Calculated properties

With r2SCAN meta-GGA, we obtain for Mo$_2$NiRu (No. 65) a phonon-limited resistivity at 300 K of 13.0 μΩ cm.
Calculations on RhRu$_2$ (No. 139) with r2SCAN meta-GGA yield a phonon-limited resistivity at 300 K of 8.5 μΩ cm.
Calculations on V$_2$W (No. 164) with DFT (PBEsol) yield a phonon-limited resistivity at 300 K of 14.0 μΩ cm.
Calculations on AuLaSi (No. 47) with DFT (PBEsol) yield a phonon-limited resistivity at 300 K of 42.2 μΩ cm.